outward hopping of H at the Al termination of Al3Ta(110), the most weakly bound atom of an adsorbed layer of 10.0 H atoms/nm² (7 per cell), with the others left on the surface, from its most stable site 2.15 to 5 Å deep to that up to 2.15 Å deep, no tunneling by BEEF-vdW + harmonic transition-state theory on rescaled rev-vdW-DF2 geometries and vibrations (remark: not checked against measurements; a lower route may have been missed) => decadic logarithm of the 200 °C rate coefficient in s⁻¹ 3.2, decadic logarithm of the 300 °C rate coefficient in s⁻¹ 5.0, decadic logarithm of the 400 °C rate coefficient in s⁻¹ 6.2
C diffusion into the Si-terminated IrSi(011) surface, axes b < a < c, 1.3 C atoms/nm², from its most stable site up to 2.15 Å deep to that 2.15 to 4.3 Å deep by r2SCAN+rVV10 + harmonic transition-state theory on rescaled rev-vdW-DF2 geometries and vibrations (remark: not checked against measurements; a whole plane shifted sideways, so it may depend on the slab's size) => decadic logarithm of the 200 °C rate coefficient in s⁻¹ -4.0, decadic logarithm of the 300 °C rate coefficient in s⁻¹ -1.1, decadic logarithm of the 400 °C rate coefficient in s⁻¹ 1.0
H diffusion into the Al/Sc-terminated Al3Sc(111) surface, the most weakly bound atom of an adsorbed layer of 10.3 H atoms/nm² (9 per cell), with the others left on the surface, from its most stable site on the surface to that up to 2.15 Å deep, no tunneling by rev-vdW-DF2 + harmonic transition-state theory (remark: not checked against measurements; the saddle leads to a state with another adatom moved) => decadic logarithm of the 200 °C rate coefficient in s⁻¹ 6.0, decadic logarithm of the 300 °C rate coefficient in s⁻¹ 7.2, decadic logarithm of the 400 °C rate coefficient in s⁻¹ 8.1
vitreous Y2Si2O7, reaction Y-O + H2O → Y-OH + H-O of one molecule with one Y-O bond, at one 2.26 Å bond picked for a low product, with the attacked Y bonded to 8 O, and the leaving O to 1 Si and 2 Y at angles of 98° and 141° to the bond by transition-state theory on r2SCAN+rVV10 (remark: not checked against measurements; a learned potential made the glass; other bonds change too; the search is unsure in glasses with a metal; the attacked bond doesn't fully break; a higher saddle may lie on the way; no tunnelling or back reaction) => log10 of the first-order rate constant in s⁻¹ at 400 °C for a molecule adjacent to the bond 8.0, common logarithm of the rate per bond in s⁻¹ at sorption equilibrium with 1 bar of gas at 400 °C 8.0, log10 of the first-order rate constant in s⁻¹ at 900 °C for a molecule adjacent to the bond 10.3, common logarithm of the rate per bond in s⁻¹ at sorption equilibrium with 1 bar of gas at 900 °C 8.9
inward diffusion of N at the Ir(111) surface, the most weakly bound atom of an adsorbed layer of 10.3 N atoms/nm² (6 per cell), with the others left on the surface, from its most stable site on the surface to that up to 2.15 Å deep by RPBE + harmonic transition-state theory on rescaled rev-vdW-DF2 geometries and vibrations (remark: not checked against measurements; metastable, as a structure with two adatoms bonded lies lower) => decadic logarithm of the 200 °C rate coefficient in s⁻¹ -15.2, decadic logarithm of the 300 °C rate coefficient in s⁻¹ -10.3, decadic logarithm of the 400 °C rate coefficient in s⁻¹ -6.9
vitreous Ta2O5, reaction Ta-O + H2 → Ta-H + H-O of one molecule with one Ta-O bond, attack on Ta bonded to 6 O, cleaving one typical 2.02 Å bond to O that bridges 2 Ta at 167° by transition-state theory on r2SCAN+rVV10 (remark: not checked against measurements; a learned potential made the glass; may be several orders of magnitude too high; the search is unsure in glasses with a metal; reducing the cations instead may be far more favourable; the attacked bond doesn't fully break; a higher saddle may lie on the way; no tunnelling or back reaction) => log10 of the first-order rate constant in s⁻¹ at 25 °C for a molecule adjacent to the bond -30.7, common logarithm of the rate per bond in s⁻¹ at sorption equilibrium with 1 bar of gas at 25 °C -35.3
amorphous SiCN:H with a hydrogen content of 39 at.% (simulation cell Si36N22C28H54), reaction Si-N + NH3 → Si-NH2 + H-N of one molecule with one Si-N bond, one 1.79 Å bond screened for low product energy, nearest neighbours 4 N for the attacked Si and 3 Si for the leaving N, whose remaining bonds lie 112° and 127° from this one by transition-state theory on r2SCAN+rVV10 (remark: not checked against measurements; the glass is a bond-switching model; may be several orders of magnitude too high; no tunnelling or back reaction) => log10 of the first-order rate constant in s⁻¹ at 25 °C for a molecule adjacent to the bond -47.5, common logarithm of the rate per bond in s⁻¹ at sorption equilibrium with 1 bar of gas at 25 °C -47.6
gas-phase reaction AlH(CH3)Cl → Al(CH3) + HCl by transition-state theory on PBE0-D3(BJ) with Lindemann falloff (remark: the same calculation in ωB97M-V missed its lab check on main-group rates) => log10(k/s⁻¹) at 300 °C and 100 Pa N2 -12.3